Simulation summary

Q: What does DFT-PBEsol give for cubic YAuAl (F4̄3m)?
A: The lowest optical-branch frequency at the BZ center (negative for an imaginary mode) is 140.8 cm-1.

Task: estimate the DFT-PBE result for monoclinic FeCoB₂ (P2₁/m).
Answer: density of electronic states g(E) within roughly 0.2 eV on either side of the Fermi level 0.651 states/eV per atom, spin polarization P close to the Fermi level -66.58 % and maximum local spin moment 1.098 μ_B

Q: What does PET-OMAD-S (machine-learned potential) give for orthorhombic Ga₃AlAs₂Sb₂ (Pmm2)?
A: The cell volume per atom is 25.6 Å3/atom.

Q: What does GFN1-xTB (tight binding) give for Ni4GeSi3 (Pm) (remark: doubtful: it relaxed to a cell whose proportions differ from the given one's by over 8%; without LO-TO splitting)?
A: The top zone-centre optical mode is 296 cm-1.